polar orthorhombic (Pca21) ZrO2 with Al on 3.12% of the cation sites and V on 3.12% of the cation sites (stress-free, one quasi-random Zr30AlVO64 cell, uniform polarization reversal through the tetragonal structure) was studied in HSE06 on r²SCAN+rVV10 geometries (remark: not checked against measurements), where its ferroelectric switching energy barrier equals 18.1 meV per formula unit.

Within r²SCAN+rVV10, wurtzite GaN with Be on 4.17% of the cation sites and Ge on 4.17% of the cation sites (stress-free, one quasi-random Ga44Be2Ge2N48 cell, uniform polarization reversal through the layered hexagonal structure) (remark: not checked against measurements) is found to have a ferroelectric switching energy barrier of 479.9 meV per formula unit, an energy of the switched state relative to the initial state, with the dopant sites unchanged of -0.7 meV per formula unit and a spontaneous polarisation along c, taken as half the switched charge of 135.5 μC cm⁻².

non-centrosymmetric orthorhombic Pca21 ZrO2 co-substituted with N on 3.12% of the anion positions and Cl on 3.12% of the anion positions (zero stress, Zr32O60N2Cl2 supercell, homogeneous switching with the polar and spacer layers exchanging roles) was studied in DFT-LDA (remark: not checked against measurements), where its ferroelectric switching energy barrier equals 80.8 meV per formula unit, its energy of the switched state relative to the initial state, with the dopant sites unchanged equals 79.0 meV per formula unit and its spontaneous polarisation along c, taken as half the switched charge equals 43.8 μC cm⁻².

polar orthorhombic (Pca21) ZrO2 with Sc on 6.25% of the cation sites and W on 3.12% of the cation sites (zero stress, single Zr29Sc2WO64 SQS cell, homogeneous polarization switching with polar and spacer layers interchanged) was studied in r²SCAN+rVV10 (remark: not checked against measurements; the band's highest image may be no saddle; another path to the same state is lower), where its ferroelectric switching energy barrier equals 90.6 meV per formula unit.

Within r²SCAN+rVV10, polar orthorhombic (Pca21) Hf0.5Zr0.5O2 with Gd on 12.5% of the cation sites and compensating vacancies on 3.12% of the O sites ((111) film at 0% biaxial strain, one quasi-random Hf14Zr14Gd4O62 cell, lowest unconstrained path found for polarization reversal in 32 formula units) (remark: not checked against measurements) is found to have a ferroelectric switching energy barrier of 60.8 meV per formula unit.

the polar Pca2₁ phase of Hf0.75Zr0.25O2 with 3.12 cat.% Ca and compensating vacancies on 1.56% of O sites (zero stress, single Hf23Zr8CaO63 SQS, homogeneous polarization switching via the tetragonal phase) was studied in DFT (PBEsol) (remark: not checked against measurements), where its ferroelectric switching energy barrier equals 54.1 meV per formula unit, its energy of the switched state relative to the initial state, with the dopant sites unchanged equals 14.9 meV per formula unit and its spontaneous polarisation along c, taken as half the switched charge equals 50.0 μC cm⁻².

Within DFT (PBEsol), polar orthorhombic (Pca21) HfO2 with In on 6.25% of the cation sites and compensating vacancies on 1.56% of the O sites ((111) film at +2% biaxial strain, one quasi-random Hf30In2O63 cell, uniform polarization reversal through the tetragonal structure) (remark: not checked against measurements; the tetragonal structure is distorted) is found to have a ferroelectric switching energy barrier of 46.8 meV per formula unit, an energy of the switched state relative to the initial state, with the dopant sites unchanged of -6.1 meV per formula unit and a spontaneous polarisation along c, taken as half the switched charge of 45.9 μC cm⁻².

wz-ZnO with Si and compensating vacancies on 2.08% and 2.08% of the cation lattice sites, respectively (σ = 0, Zn46SiO48 SQS (one configuration), homogeneous P reversal, wurtzite → h-BN-like → inverted wurtzite) was studied in DFT (PBEsol) (remark: not checked against measurements), where its ferroelectric switching energy barrier equals 110.5 meV per formula unit, its energy of the switched state relative to the initial state, with the dopant sites unchanged equals 0.0 meV per formula unit and its spontaneous polarisation along c, taken as half the switched charge equals 85.6 μC cm⁻².

Within HSE06 on r²SCAN+rVV10 geometries, polar orthorhombic (Pca21) Hf0.5Zr0.5O2 with Y on 12.5% of the cation sites and Mo on 6.25% of the cation sites (stress-free, one quasi-random Hf13Zr13Y4Mo2O64 cell, uniform polarization reversal with the polar and spacer layers swapping roles) (remark: not checked against measurements) is found to have a ferroelectric switching energy barrier of 18.9 meV per formula unit.

polar orthorhombic (Pca21) HfO2 with Sn on 6.25% of the cation sites ((111) film at -2% biaxial strain, one quasi-random Hf30Sn2O64 cell, uniform polarization reversal with oxygen crossing the cation planes, through Pbcm) was studied in HSE06 on r²SCAN+rVV10 geometries (remark: not checked against measurements), where its ferroelectric switching energy barrier equals 174.2 meV per formula unit.

Within DFT-LDA, the polar Pca2₁ phase of HfO2 with 6.25 cat.% Sc and compensating vacancies on 1.56% of O sites ((001) film, ε_xx = ε_yy = 0%, single SQS cell (Hf30Sc2O63), lowest unconstrained switching pathway found, 32 f.u. switched) (remark: not checked against measurements; the path passes a structure below both polar states) is found to have a ferroelectric switching energy barrier of 32.7 meV per formula unit.

polar orthorhombic (Pca21) Hf0.5Zr0.5O2 with Ba on 3.12% of the cation sites and compensating vacancies on 1.56% of the O sites ((111) film at -1% biaxial strain, one quasi-random Zr16Hf15BaO63 cell, uniform polarization reversal with the polar and spacer layers swapping roles) was studied in DFT-LDA (remark: not checked against measurements), where its ferroelectric switching energy barrier equals 61.3 meV per formula unit, its energy of the switched state relative to the initial state, with the dopant sites unchanged equals 37.0 meV per formula unit and its spontaneous polarisation along c, taken as half the switched charge equals 53.1 μC cm⁻².

Within r2SCAN meta-GGA, the polar Pca2₁ phase of HfO2 with 6.25 cat.% Li and compensating vacancies on 4.69% of O sites (stress-free, single Hf30Li2O61 special quasirandom structure, lowest-barrier path found without constraints for polarization reversal in 32 formula units) (remark: not checked against measurements) is found to have a ferroelectric switching energy barrier of 14.0 meV per formula unit.

Within r2SCAN meta-GGA, non-centrosymmetric orthorhombic Pca21 ZrO2 co-substituted with N on 3.12% of the anion positions and F on 3.12% of the anion positions (zero stress, Zr32O60N2F2 supercell, homogeneous switching with the polar and spacer layers exchanging roles) (remark: not checked against measurements) is found to have a ferroelectric switching energy barrier of 63.6 meV per formula unit, an energy of the switched state relative to the initial state, with the dopant sites unchanged of 47.5 meV per formula unit and a spontaneous polarisation along c, taken as half the switched charge of 49.1 μC cm⁻².

Within DFT-LDA, the polar Pca2₁ phase of ZrO2 with 6.25 cat.% In and compensating vacancies on 1.56% of O sites ((111) film, ε_xx = ε_yy = -2%, single SQS cell (Zr30In2O63), lowest unconstrained switching pathway found, 32 f.u. switched) (remark: not checked against measurements) is found to have a ferroelectric switching energy barrier of 13.5 meV per formula unit.

wurtzite-structure GaN with 33.3% of its cation sites occupied by Gd ((0001) film, -1% biaxial strain, Ga32Gd16N48 SQS cell, homogeneous polarization switching via the h-BN-like structure) was studied in r²SCAN+rVV10 (remark: not checked against measurements), where its ferroelectric switching energy barrier equals 389.2 meV per formula unit and its energy of the switched state relative to the initial state, with the dopant sites unchanged equals 1.9 meV per formula unit.

Within r²SCAN+rVV10, the polar Pca2₁ phase of Hf0.5Zr0.5O2 with 3.12 cat.% Sr and compensating vacancies on 1.56% of O sites ((001) film with ε_xx = ε_yy = 0% in the film plane, one Zr16Hf15SrO63 SQS supercell, homogeneous reversal, former spacer layers carrying the polarization afterwards and former polar layers acting as spacers) (remark: not checked against measurements) is found to have a ferroelectric switching energy barrier of 59.3 meV per formula unit, an energy of the switched state relative to the initial state, with the dopant sites unchanged of 20.5 meV per formula unit and a spontaneous polarisation along c, taken as half the switched charge of 49.2 μC cm⁻².

Se-substituted polar orthorhombic ZrO2 (Pca2_1) with Se on 1.56% of the anion sites (stress-free Zr32O63Se supercell, uniform ferroelectric switching through the tetragonal phase) was studied in DFT (PBEsol) (remark: not checked against measurements; the tetragonal structure is distorted), where its ferroelectric switching energy barrier equals 60.3 meV per formula unit, its energy of the switched state relative to the initial state, with the dopant sites unchanged equals 0.0 meV per formula unit and its spontaneous polarisation along c, taken as half the switched charge equals 56.7 μC cm⁻².

Within DFT-LDA, wurtzite GaN alloyed with Sr and Ge at 4.17% and 4.17% of the cation sites, respectively (stress-free, single Ga44Sr2Ge2N48 special quasirandom structure, lowest-barrier path found without constraints for polarization reversal in 48 formula units) (remark: not checked against measurements) is found to have a ferroelectric switching energy barrier of 108.6 meV per formula unit.

polar orthorhombic (Pca21) HfO2 with Y on 6.25% of the cation sites and Nb on 6.25% of the cation sites (film orientation (001), biaxial strain -2%, one Hf28Y2Nb2O64 SQS, switching path: uniform, via tetragonal) was studied in DFT-LDA (remark: not checked against measurements), where its ferroelectric switching energy barrier equals 61.5 meV per formula unit, its energy of the switched state relative to the initial state, with the dopant sites unchanged equals -3.6 meV per formula unit and its spontaneous polarisation along c, taken as half the switched charge equals 61.7 μC cm⁻².

polar orthorhombic (Pca21) Hf0.5Zr0.5O2 with Ge on 3.12% of the cation sites and Ti on 3.12% of the cation sites (σ = 0, Hf15Zr15GeTiO64 SQS (one configuration), homogeneous P reversal through Pbcm, O anions traversing the metal planes) was studied in DFT (PBEsol) (remark: not checked against measurements), where its ferroelectric switching energy barrier equals 146.4 meV per formula unit, its energy of the switched state relative to the initial state, with the dopant sites unchanged equals -0.5 meV per formula unit and its spontaneous polarisation along c, taken as half the switched charge equals 71.9 μC cm⁻².

Within DFT-LDA, the polar Pca2₁ phase of HfO2 with 6.25 cat.% Gd and compensating vacancies on 1.56% of O sites ((001) film, ε_xx = ε_yy = 0%, single SQS cell (Hf30Gd2O63), lowest unconstrained switching pathway found, 32 f.u. switched) (remark: not checked against measurements; the path passes a structure below both polar states) is found to have a ferroelectric switching energy barrier of 33.8 meV per formula unit.